Calculations on Li4Co3Ge [R32, No. 155] with PBE yield a volume of 13.2 Å³/atom.